Calculated properties

r²SCAN+rVV10 gives a substitutional zinc impurity at the indium site in AsIn a zinc Bader net charge at a total defect charge of -1 of 0.60 e.
r²SCAN+rVV10 predicts that a substitutional zinc impurity at the antimony site in rhombohedral Sb2Te3 (R-3m, rhombohedral) has a zinc Bader net charge at a total defect charge of -1 of 0.57 e.
r²SCAN+rVV10 gives a top Zn atom (originally bonded to 4 F and 1 O) carrying 1 PEt3 on fluorinated wurtzite ZnO(10-10) with 11.9 F/nm² (1.34 nm² surface cell) (remark: a state may be metastable; the surface is metastable, as it has a lower form) a Zn Bader charge of 1.23 e, a total net charge on the ligands (Bader) of 0.37 e, an outward movement of the Zn atom of 0.05 Å, a minimum bond length of the Zn atom to the surface of 1.99 Å and a number of surface bonds retained by the Zn atom of 4.
r²SCAN gives Zn on Ti's site in cubic SrTiO3 (Pm-3m) a zinc Bader net charge at a total defect charge of 0 of 1.39 e and a zinc Bader net charge at a total defect charge of -2 of 1.39 e.
r²SCAN+rVV10 predicts that a top Zn atom (originally bonded to 5 F) carrying 1 PMe3 on ZnF2(110) surface (1.65 nm² surface cell) has a Zn Bader charge of 1.33 e, a total net charge on the ligands (Bader) of 0.35 e, an outward movement of the Zn atom of 0.27 Å, a minimum bond length of the Zn atom to the surface of 2.08 Å and a number of surface bonds retained by the Zn atom of 5.
r²SCAN gives a substitutional zinc impurity at the zirconium site in monoclinic O2Zr a zinc Bader net charge at a total defect charge of 0 of 1.41 e and a zinc Bader net charge at a total defect charge of -2 of 1.40 e.
r²SCAN gives a zinc interstitial in rhombohedral FOY (R-3m, rhombohedral) a zinc Bader net charge at a total defect charge of +2 of 1.30 e and a zinc Bader net charge at a total defect charge of 0 of 0.22 e.
r²SCAN predicts that a substitutional zinc impurity at the indium site in InN has a zinc Bader net charge at a total defect charge of 0 of 1.14 e and a zinc Bader net charge at a total defect charge of -1 of 1.12 e.